Q: What does DFT (r2SCAN) give for Ca2Pt2Al (space group Immm)?
A: The elastic constant (C44) is 25.2 GPa, the elastic constant (C55) is 33.1 GPa and the elastic constant (C66) is 53.6 GPa.

Q: What does DFT (r2SCAN) give for Y2MgCo2 (space group C2/c)?
A: The elastic constant (C11) is 88.3 GPa, the elastic constant (C12) is 30.8 GPa, the elastic constant (C13) is 41.9 GPa, the elastic constant (C22) is 86.2 GPa, the elastic constant (C23) is 50.6 GPa and the elastic constant (C33) is 111 GPa.

Task: estimate the DFT (r2SCAN) result for cubic europium iron hydride Eu2FeH6 (space group Fm-3m, cubic).
Answer: elastic constant (C11) 119 GPa, elastic constant (C12) 30.2 GPa and elastic constant (C44) 31.6 GPa

Q: What does DFT (r2SCAN) give for HfTi3O8 (space group P-1)?
A: The elastic constant (C44) is 56.9 GPa, the elastic constant (C55) is 105 GPa, the elastic constant (C66) is 79.9 GPa, the elastic constant (C14) is 35.2 GPa, the elastic constant (C15) is 18.4 GPa and the elastic constant (C16) is 41.1 GPa.

Q: What does r2SCAN+rVV10 give for triclinic BaAg2SiTeSe3 (space group P1, triclinic)?
A: The elastic constant (C45) is 1.8 GPa, the elastic constant (C46) is 1.1 GPa and the elastic constant (C56) is -4.7 GPa.

Q: What does DFT (r2SCAN) give for orthorhombic V-W compound V3W (space group Immm, orthorhombic)?
A: The elastic constant (C11) is 338 GPa, the elastic constant (C12) is 166 GPa, the elastic constant (C13) is 164 GPa, the elastic constant (C22) is 289 GPa, the elastic constant (C23) is 216 GPa and the elastic constant (C33) is 277 GPa.

Task: estimate the DFT (r2SCAN) result for Ti6Sb2S (space group P-62m).
Answer: elastic constant (C11) 210 GPa, elastic constant (C12) 103 GPa, elastic constant (C13) 98.0 GPa, elastic constant (C33) 171 GPa and elastic constant (C44) 75.0 GPa

Task: estimate the DFT (r2SCAN) result for Pd5Pt5Zn2 (space group C2/m).
Answer: elastic constant (C11) 262 GPa, elastic constant (C12) 183 GPa, elastic constant (C13) 193 GPa, elastic constant (C22) 259 GPa, elastic constant (C23) 182 GPa and elastic constant (C33) 258 GPa

Q: What does r2SCAN+rVV10 give for PbBi6PtI12 (space group R-3)?
A: The elastic constant (C11) is 24.6 GPa, the elastic constant (C12) is 7.8 GPa, the elastic constant (C13) is 9.5 GPa, the elastic constant (C33) is 24.6 GPa, the elastic constant (C44) is 9.2 GPa and the elastic constant (C14) is 4.7 GPa.

Q: What does DFT (r2SCAN) give for orthorhombic Sr-Pd-Au compound Sr6PdAu2 (space group Pnnm, orthorhombic)?
A: The elastic constant (C44) is 9.7 GPa, the elastic constant (C55) is 8.6 GPa and the elastic constant (C66) is 7.5 GPa.

Q: What does DFT (r2SCAN) give for tetragonal La-Rh-Ir compound La8RhIr5 (space group I-4, tetragonal)?
A: The elastic constant (C11) is 109 GPa, the elastic constant (C12) is 50.1 GPa, the elastic constant (C13) is 50.7 GPa, the elastic constant (C33) is 111 GPa, the elastic constant (C44) is 14.2 GPa and the elastic constant (C66) is 13.5 GPa.

Q: What does DFT (r2SCAN) give for orthorhombic niobium aluminum carbide Nb4AlC2 (space group Cmcm, orthorhombic)?
A: The elastic constant (C11) is 346 GPa, the elastic constant (C12) is 166 GPa, the elastic constant (C13) is 145 GPa, the elastic constant (C22) is 303 GPa, the elastic constant (C23) is 159 GPa and the elastic constant (C33) is 344 GPa.

Task: estimate the DFT (r2SCAN) result for orthorhombic Ca-Ag-In compound Ca3AgIn2 (space group Cmmm, orthorhombic).
Answer: elastic constant (C11) 72.7 GPa, elastic constant (C12) 10.9 GPa, elastic constant (C13) 33.6 GPa, elastic constant (C22) 75.7 GPa, elastic constant (C23) 30.6 GPa and elastic constant (C33) 51.3 GPa

Q: What does DFT (r2SCAN) give for tetragonal magnesium tin silicide Mg4SnSi (space group P4/mmm, tetragonal)?
A: The elastic constant (C11) is 109 GPa, the elastic constant (C12) is 19.9 GPa, the elastic constant (C13) is 24.7 GPa, the elastic constant (C33) is 107 GPa, the elastic constant (C44) is 43.7 GPa and the elastic constant (C66) is 40.7 GPa.

Q: What does r2SCAN+U give for monoclinic CoGeO3?
A: The elastic constant (C44) is 68.4 GPa, the elastic constant (C55) is 59.4 GPa, the elastic constant (C66) is 54.8 GPa, the elastic constant (C15) is 25.1 GPa, the elastic constant (C25) is 24.9 GPa and the elastic constant (C35) is 13.0 GPa.

Q: What does r2SCAN+U give for CoBPO4(OH)2 (space group P3121)?
A: The elastic constant (C11) is 160 GPa, the elastic constant (C12) is 63.4 GPa, the elastic constant (C13) is 67.9 GPa, the elastic constant (C33) is 203 GPa, the elastic constant (C44) is 41.0 GPa and the elastic constant (C14) is -1.2 GPa.